Calculated properties

aqueous-phase [Au(CH2N5)2]−, linear, singlet, ligand bound by 2 ring N; ligand, in any protonation state: 5-aminotetrazolate by ωB97M-V/SMD//B3LYP-D4 with no outer waters -> Wiberg bond index between Au and the ring N of the ligand 0.41
the reaction RuF5* → RuF4* + F* on Al-terminated RuAl(100) precovered with 4.7 C2H5 per nm², 1.07 nm² cell by r2SCAN+rVV10//rev-vdW-DF2 (remark: the same calculation in rev-vdW-DF2 missed its lab check on clean surfaces' barriers; the layer rearranges into a higher form than its reference, and a lower one may exist) -> saddle-point energy with respect to the gaseous reactant -7.19 eV, TS energy shift, covered minus clean surface, gas-referenced 1.30 eV
a-InGaZnO (In:Ga:Zn = 3:1:1), Ga atom (with a share of the trapped electrons; neighbours O at 1.89, 1.89 and 1.93 Å; nearest metal Ga at 2.45 Å; 4.5 Å from the defect) at interstitial H (charge -1; as a hydroxyl; nearest metals Zn at 2.5 Å, In at 2.6 Å, In at 2.6 Å, Ga at 2.6 Å and In at 2.9 Å) by HSE06 on r2SCAN geometries (remark: such values missed their lab check; a learned potential made the glass; metals trap two of the electrons, and in HSE06 such forms are almost never as stable as charge +1; includes a lasting rearrangement of the glass) -> nuclear quadrupole coupling constant C_Q of ⁷¹Ga -17.5 MHz, η (EFG) 0.37
cubic GaAl3P4 (P-43m, cubic), Ta replacing Ga, an ordered alloy by r2SCAN with HSE06 band edges -> zero-phonon line for hole capture in charge state 0 1.27 eV, relaxation energy E_rel (hole capture, initial charge 0) 0.16 eV, average phonon energy for hole capture in charge state 0 46 meV, HR factor S, lower limit (h⁺ capture, charge state 0) 3.4, classical nonradiative hole-trapping barrier (defect charge 0 before capture) 2.00 eV, 300 K emission peak width (FWHM) for capture of a VBM hole by the 0 charge state 0.24 eV